We ran r²SCAN+rVV10 shifted to the HSE06 gap on BaLiCs$_{2}$Br$_{5}$ [Cmc2$_{1}$] and found that its n (E ∥ a, λ = 589 nm) is 1.73, its index of refraction for b-polarized light (589 nm) is 1.72 and its refractive index n in the crystallographic c direction at λ = 589 nm is 1.71. When AcGeBO$_{5}$ [P3$_{1}$21] is calculated with DFT (r2SCAN), the B–O nearest-neighbor distance is 1.47 angstrom, the Ge–O nearest-neighbor distance is 1.72 angstrom and the Ac–O nearest-neighbor distance is 2.47 angstrom.